Computed values

When the Cl-decorated V_O near the interface between the (100) face of orthorhombic HfO2 and amorphous SiO2 (0.3 Å into the orthorhombic HfO2 from interface 1) is calculated with HSE (remark: one site in one model; the passivant doesn't stay bonded at the defect; its depth differs with its charge), the net spin moment (charge state +3) is 0.00 μB, the length of the Cl atom's shortest bond, to O (charge state +3) is 1.674 Å and the intrinsic atomic orbital (IAO) charge of the Cl atom (charge state +3) is 0.31 e.